| crystal | method | remark | thermodynamic driving force as ΔG of reaction at 200 °C, each gas at 1 bar [eV] | thermodynamic driving force as ΔG of reaction at 300 °C, each gas at 1 bar [eV] | thermodynamic driving force as ΔG of reaction at 400 °C, each gas at 1 bar [eV] |
|---|---|---|---|---|---|
| the reaction Ni(PF3)4(g) + 1/2 Si2H6(g) → NiSi(s) + 4 PF3(g) + 3/2 H2(g) | RPBE//rev-vdW-DF2 | this method missed its lab check, putting depositions too far uphill | -2.60 | -3.17 | -3.73 |